According to r2SCAN+U, tetragonal Ru<sub>2</sub>TiO<sub>6</sub> [P4<sub>2</sub>/mnm] (nonmagnetic calculation) has a volume per atom of 10.5 A^3/atom.